First-principles data

HISS gives F$_{O}$–Lu$_{Hf}$ in baddeleyite-type HfO$_2$ (O site with 3 Hf ligands, mean bond length 2.08 Å, net spin moment 0 μB when the charge is 0 and 1 μB when it is -1) (remark: depends on the cell's size; such values missed their lab check) a vertical excitation energy from the defect level to the CBM, initial charge state -1 of 1.31 eV.

DFT-HSE06 predicts that C$_{Si}$–Ti$_{Si}$ in β-Si$_3$N$_4$ (total magnetic moment 1 μB for q = -1 and 0 μB for q = -2, metastable configuration at q = -2) (remark: it has rearranged away from the named sites; a lower electronic state was found; such energies were too low in their lab check) has a vertical excitation energy from the defect level to the CBM, initial charge state -2 of 3.21 eV and a vertical luminescence energy for valence-band hole capture, initial defect charge -2 of 2.56 eV.

DD-r²SCAN gives Hg$_{Ti}$ in rutile (TiO$_2$) (total magnetic moment 0 μB for q = 0 and 1 μB for q = -1, metastable configuration at q = -1) (remark: one charge is never the lowest (negative U); depends on the cell's size; such values missed their lab check) a vertical excitation energy from the defect level to the CBM, initial charge state -1 of 1.12 eV.

DFT-HSE06 predicts that Pd on Zr's site in monoclinic ZrO2 (P21/c) (net spin 1 μB at charge -3 and 0 μB at charge -4) (remark: it has rearranged away from the named sites; a lower electronic state was found; such energies were too low in their lab check) has a vertical excitation energy from the defect level to the CBM, initial charge state -4 of 2.55 eV.